Q: What does CCSD(T)//PBE0-D3(BJ) give for the gas-phase reaction GeH3(NHtBu) → GeH2 + tBuNH2 (remark: not checked against measurements)?
A: The one-step activation enthalpy at 298 K is 224.6 kJ/mol.

Task: estimate the rev-vdW-DF2 result for the reaction AlH(N(CH3)2)2* → Al(N(CH3)2)2* + H* on Al-terminated θ-CuAl2(001) (remark: this method puts whole depositions too far uphill).
Answer: reaction energy at infinite separation of the adsorbed species 0.41 eV

Q: What does LAK give for Rh2As [Fm-3m] (remark: not checked against measurements)?
A: The Sharvin conductance per unit area through the (001) plane is 0.750 ×10¹⁵ S/m², the Sharvin conductance per unit area through the (110) plane is 0.712 ×10¹⁵ S/m², the Sharvin conductance per unit area through the (111) plane is 0.724 ×10¹⁵ S/m² and the orientation-averaged ballistic conductance per unit area is 0.726 ×10¹⁵ S/m².

Q: What does r2SCAN+rVV10//rev-vdW-DF2 give for Br adsorbed on the Si-terminated (112) surface of tetragonal MoSi₂ with 12.1 preadsorbed O atoms per nm² (1.24 nm² cell) (remark: the same calculation in rev-vdW-DF2 missed its lab check on clean surfaces; the surface itself rearranges; the layer has a lower arrangement that the search missed; may include a further rebuilding of the surface)?
A: The E_ads (negative if bound) is -2.87 eV and the E_ads − E_ads(clean surface), positive if weaker is 0.49 eV.

Q: What does optB88-vdW//r2SCAN+rVV10 give for the reaction C3H9OSi* + H* → C3H10OSi at a full inhibitor layer of (diethylamino)trimethylsilane (bound by SiMe3(NEt2) + H* → SiC3H9* + C4H11N; 2.8 per nm²) on amorphous SiO2 with 4.1 OH per nm² (1.45 nm² cell) (remark: r2SCAN+rVV10 missed its lab check on layers' densities and losses; one patch of a glass that a learned potential made; the slab has a lower form)?
A: The reaction energy with products adsorbed is 1.36 eV, the ΔEr (gaseous product desorbed) is 2.20 eV and the byproduct desorption energy, E_des is 0.84 eV.

Q: What does LAK on r2SCAN geometries give for an O atom (bonded to 4 In; 3.86 Å from the defect) at an O vacancy (charge 0; the missing O was bonded to 2 In and 1 Zn; nearest metals In at 1.7 Å, In at 1.9 Å, Zn at 2.1 Å, In at 3.4 Å and In at 3.5 Å) in amorphous phase of In-Ga-Zn-O with 10:1:1 cation stoichiometry (remark: such values missed their lab check; a learned potential made the glass; it may ionize in a larger cell)?
A: The C_Q(¹⁷O) is 1.83 MHz.

Q: What does rev-vdW-DF2 give for cyclo-CCCHCHCHCH adsorbed on Rh(111)?
A: The minimum bond length from adsorbed-species carbon to surface rhodium is 2.02 angstrom and the length of the longest C-C bond within the adsorbed species is 1.42 angstrom.

Task: estimate the r2SCAN ΔSCF on r2SCAN+rVV10 geometries result for a Hf atom (in C6H18HfN3; bonded to 3 N, and to 3 Ir of the surface) of the adsorbed product of the step Hf(NMe2)4 → Hf(NMe2)3* + NMe2* on bare Ir(111) slab (coverage 0.98 per nm²) (remark: its lab check passed, but had no case like this; its calibration, in a metal, may not carry over; the product may have lower forms; less sure for a transition metal in a compound).
Answer: binding energy of the Hf 4f7/2 photoemission line (zero at the Fermi level, calibrated using one measured line) 15.03 eV

Q: What does B2GP-PLYP-D3(BJ)//ωB97X-D3(BJ) give for the gas-phase dissociative electron attachment e⁻ + SnH3(SMe) → SnH2(SMe)⁻ + H (remark: not checked against measurements)?
A: The minimum energy thermochemically required for the reaction at 0 K is 0.78 eV.

Q: What does r2SCAN + T-matrix and Boltzmann transport give for an erbium-on-silicon substitution in 3C-silicon carbide (charge -1, no free-carrier scattering) (remark: this method missed its lab check on dopants that give free carriers; the defect's scattering is probably a little low)?
A: The critical defect concentration for a 10% drop in κL at room temperature is 1.9e+18 cm^-3 and the critical defect concentration for a 50% drop in κL at room temperature is 3.8e+19 cm^-3.

Q: What does scalar-relativistic LDA give for an isolated neutral Fe–La atom pair (lowest electronic state found, relative to the separate atoms) (remark: not checked against measurements)?
A: The interaction potential at an internuclear distance of 1.3 Å is 21.21 eV, the interaction potential at an internuclear distance of 1.4 Å is 9.367 eV, the interaction potential at an internuclear distance of 1.5 Å is 2.172 eV, the interaction potential at an internuclear distance of 1.6 Å is -2.028 eV, the interaction potential at an internuclear distance of 1.8 Å is -5.281 eV and the interaction potential at an internuclear distance of 2 Å is -5.501 eV.

Task: estimate the transition-state theory on optB88-vdW//r2SCAN+rVV10 result for the reaction Hf(MeCp)2Me(OMe) → Hf(MeCp)2(OMe)* + Me* (Hf(MeCp)2Me(OMe) = methoxo(methyl)bis(methylcyclopentadienyl)hafnium) at a full inhibitor layer of butanal (bound by butanal → C4H7O* + ½ H2; 4.0 per nm²), less one molecule per cell, on W(110) (clean surface) (1.48 nm² cell, gas at 10 Pa) (remark: not checked against measurements; from a constrained structure, not a true saddle; the inhibitors move aside, over an unknown barrier; with estimated vibrations).
Answer: common logarithm of the forward reaction rate coefficient (per second, from the adsorbed state) at 250 °C -20.6

Q: What does rev-vdW-DF2 give for Ru(tmm)(CO)3 adsorbed on Ru/Si-terminated CsCl-type RuSi(110) (tmm: trimethylenemethane) (remark: this method missed its lab check)?
A: The E_ads (negative if bound) is -0.48 eV and the reaction energy to form it from solid ruthenium and gaseous CH₄, H₂O and H₂ is 9.80 eV.

Task: estimate the PBE0-D3(BJ)/SMD//B3LYP-D4 with 12 explicit outer waters result for the aqueous equilibrium [MoO(OH)4]⁻ + H2O ⇌ [MoO(OH)5]²⁻ + H⁺ (remark: the same calculation in ωB97M-V/SMD missed its lab check; the method's mean absolute error on like measurements is 2.2 log units).
Answer: negative base-10 logarithm of the acid dissociation constant at 25 °C 14.8

Task: estimate the transition-state theory on rev-vdW-DF2//r2SCAN+rVV10 result for triethylaluminium adsorbed on a full inhibitor layer of (dimethylamino)trimethylsilane (bound by SiMe3(NMe2) → SiC5H14N* + ½ H2; 2.0 per nm²), less one molecule per cell, on bare Mo(110) (1.54 nm² cell) (remark: not checked against measurements; with estimated vibrations).
Answer: activation energy of non-dissociative desorption at 250 °C (Arrhenius) 2.32 eV, log10(k_des/s⁻¹) for molecular desorption at 150 °C -7.7, log10(k_des/s⁻¹) for molecular desorption at 250 °C -2.4 and log10(k_des/s⁻¹) for molecular desorption at 350 °C 1.2

Q: What does rev-vdW-DF2 give for CH₃C(C)CH₃ on Al-terminated Al₃Ti(110)?
A: The minimum bond length from adsorbed-species carbon to surface aluminum is 1.97 angstrom, the minimum bond length from adsorbed-species carbon to surface titanium is 2.32 angstrom and the length of the longest C-C bond within the adsorbed species is 1.51 angstrom.

Q: What does r2SCAN-D4//ωB97X-D3(BJ) give for gas-phase negative ion formation via e⁻ + AsOF₃ → AsOF₂⁻ + F (remark: not checked against measurements)?
A: The minimum energy thermochemically required for the reaction at 0 K is 0.34 eV.

Task: estimate the optB88-vdW//rev-vdW-DF2 result for the reaction B2* → 2 B* on Si-terminated TaSi2(10-12) (remark: the same calculation in rev-vdW-DF2 missed its lab check; the surface itself rearranges; a lower path, on which other bonds change too, may exist).
Answer: barrier height from the adsorbed reactant to the transition state 0.95 eV

Q: What does transition-state theory on r2SCAN+rVV10 give for the reaction RuO3(OH)* + H2 → (RuO3(OH)·H2)* (with its H-H bond parted) on amorphous HfO2 with 6.7 OH per nm², carrying the product of O-H* + RuO4 → O-RuO3(OH)* (1.19 nm² cell, gas at 10 Pa) (remark: not checked against measurements; one patch of a glass that a learned potential made)?
A: The base-10 logarithm of the per-site net rate in s⁻¹ at 150 °C, assuming no competing reactions is 1.0, the base-10 logarithm of the per-site net rate in s⁻¹ at 250 °C, assuming no competing reactions is 1.4, the base-10 logarithm of the per-site net rate in s⁻¹ at 350 °C, assuming no competing reactions is 1.7 and the base-10 logarithm of the per-site net rate in s⁻¹ at 450 °C, assuming no competing reactions is 1.9.

Q: What does binary-encounter-Bethe (BEB) theory on Hartree-Fock orbitals with an ωB97M-V threshold give for gaseous CuH(hfac) (name: (hexafluoroacetylacetonato)hydridocopper) (remark: not checked against measurements; Hartree-Fock's electronic state may differ from DFT's)?
A: The maximum total EI cross section is 17.3 Å² and the electron impact energy at maximum σ_ion is 114 eV.

Task: estimate the r2SCAN+rVV10 result for the reaction SiH2Cl2(g) → SiHCl2* + H* (dissociative adsorption) at the two atoms of one dimer (bare Si and bare Si) on clean Si(001)-(2×1) with one Sb substituted at the closest like top-layer site that is not bonded to the reaction site (2.36 nm² cell) (remark: this method missed its lab check on barriers).
Answer: activation energy from the adsorbed state 0.20 eV, TS energy vs. separated reactants -0.23 eV, energy barrier of the reverse step 2.22 eV and Ea,overall (largest energy increase from any state to a later one) 0.20 eV

Task: estimate the DLPNO-CCSD(T)/CBS//B3LYP-D4 plus ωB97M-V/SMD solvation result for the aqueous reaction between Si(OH)₃(OHf(OH)₃) and H₃PO₄ that yields P(O)(OH)₂(OHf(OH)₃) plus Si(OH)₄ (undissociated molecules at 1 mol/L in pure water, no explicit solvent) (remark: checked against only a few measurements).
Answer: ΔrG(25 °C) -9.7 kJ/mol

Task: estimate the ωB97M-V//ωB97X-D3(BJ) result for loss of H⁻ from gaseous MoH(CO)₂⁻ to give Mo(CO)₂ (remark: not checked against measurements; a ground state's spin is unsure).
Answer: 0 K dissociation energy 3.61 eV

Q: What does r2SCAN+rVV10//rev-vdW-DF2 give for the reaction CHCHCHCHC* → CHCHCHCH* + C* on Si-terminated C54-TiSi2(111) (remark: the same calculation in rev-vdW-DF2 missed its lab check; the surface itself rearranges)?
A: The barrier height from the adsorbed reactant to the transition state is 1.01 eV.